formula & space group & system & theory & remark & result \\
\hline
tetragonal CdMn₅Sb₃ & P4/nmm & - & r2SCAN & - & G 29 GPa; modulus of elasticity 76 GPa \\
cubic La₃RhTe₃ & I4₁32 & - & r2SCAN+rVV10 & - & net spin moment 0.00 μ_B/atom \\
orthorhombic lithium dichromate (Li₂Cr₂O₇) & Fdd2 & - & r2SCAN+rVV10 & - & net spin moment 0.00 μ_B/atom \\
monoclinic CuGe₂P₃ & Cc & (13-1) facet & r2SCAN & may be polar & specific surface energy 0.92 J m⁻² \\